Computed values

When a random solid solution of Hg0.371Mg0.629Te in #216 is calculated with r2SCAN+rVV10, the mean nearest neighbour distances (Hg–Te) is 2.83 Å and the mean nearest neighbour distances (Mg–Te) is 2.78 Å.

When a random alloy of BaNi0.25Co0.75O3 in P63/mmc is calculated with r2SCAN+U, the mean nearest neighbour distances (Ni–O) is 1.87 Å and the mean nearest neighbour distances (Co–O) is 1.88 Å.